DFT results

C8H2ClIN2S2Se2 [Pc]
functional: r2SCAN+rVV10
I-site Vzz: 128 ×10²¹ V/m²
I quadrupolar asymmetry parameter ηQ: 0.04
magnitude of e²qQ/h at the I site: 2127 MHz
highest nuclear quadrupole resonance frequency of iodine: 638 MHz
Cl-site Vzz: 37.5 ×10²¹ V/m²
Cl quadrupolar asymmetry parameter ηQ: 0.08

MnNi2Ge [Cmcm]
functional: r²SCAN
Ni-site Vzz: -1.35 ×10²¹ V/m²
Ni quadrupolar asymmetry parameter ηQ: 0.37
magnitude of e²qQ/h at the Ni site: 5.27 MHz
highest nuclear quadrupole resonance frequency of nickel: 2.70 MHz
Mn-site Vzz: 3.19 ×10²¹ V/m²
Mn quadrupolar asymmetry parameter ηQ: 0.03

UCo4Sn [F-43m]
functional: r²SCAN
U-site Vzz: 0.00 ×10²¹ V/m²
Co-site Vzz: -5.95 ×10²¹ V/m²
Co quadrupolar asymmetry parameter ηQ: 0.00
magnitude of e²qQ/h at the Co site: 60.4 MHz
highest nuclear quadrupole resonance frequency of cobalt: 12.9 MHz
Sn-site Vzz: 0.00 ×10²¹ V/m²

CuSnAsSe3 [P21/m]
functional: r²SCAN
Cu-site Vzz: -2.33 ×10²¹ V/m²
Cu quadrupolar asymmetry parameter ηQ: 0.47
magnitude of e²qQ/h at the Cu site: 12.4 MHz
highest nuclear quadrupole resonance frequency of copper: 6.43 MHz
Sn-site Vzz: 7.06 ×10²¹ V/m²
Sn quadrupolar asymmetry parameter ηQ: 0.31

Bi3Ni3TaMg2 [Cc]
functional: r²SCAN
Ta-site Vzz: -3.05 ×10²¹ V/m²
Ta quadrupolar asymmetry parameter ηQ: 0.60
magnitude of e²qQ/h at the Ta site: 234 MHz
highest nuclear quadrupole resonance frequency of tantalum: 48.3 MHz

Ba2LaAsO6 [Fm-3m]
functional: r²SCAN
Ba-site Vzz: 0.00 ×10²¹ V/m²
La-site Vzz: 0.00 ×10²¹ V/m²
As-site Vzz: 0.00 ×10²¹ V/m²
O-site Vzz: 8.44 ×10²¹ V/m²
O quadrupolar asymmetry parameter ηQ: 0.00
magnitude of e²qQ/h at the O site: 5.22 MHz

Sc3MgS4 [I4/mmm]
functional: r²SCAN
Mg-site Vzz: -0.49 ×10²¹ V/m²
Mg quadrupolar asymmetry parameter ηQ: 0.00
magnitude of e²qQ/h at the Mg site: 2.38 MHz
highest nuclear quadrupole resonance frequency of magnesium: 0.714 MHz

C4H4ClN3 [P21/c]
functional: r2SCAN+rVV10
Cl-site Vzz: 33.4 ×10²¹ V/m²
Cl quadrupolar asymmetry parameter ηQ: 0.16
magnitude of e²qQ/h at the Cl site: 66.1 MHz
highest nuclear quadrupole resonance frequency of chlorine: 33.2 MHz